Calculated properties

Q: What does r2SCAN+rVV10//rev-vdW-DF2 give for CH2OH adsorbed on Al/Cu-terminated θ-CuAl2(101) (remark: the same calculation in rev-vdW-DF2 missed its lab check)?
A: The formation energy relative to CH₄(g), H₂O(g) and H₂(g) is 1.01 eV.

Task: estimate the r2SCAN on HSE06 geometries result for the nitrogen–aluminum complex (N_{O}–Al_{Ge}) in rutile germanium dioxide (space group No. 136) (charge +1, spin 1/2, about C1 symmetry, nucleus: Ge with 6 O at 1.82 to 2.03 Å, 2.78 Å from the atom with the most spin) (remark: this charge is never the stable one; the isotropic part lacks core polarization).
Answer: isotropic component of the germanium-73 hyperfine tensor -9.36 MHz and anisotropic ⁷³Ge hyperfine coupling constant b (A∥ = a + 2b) -0.90 MHz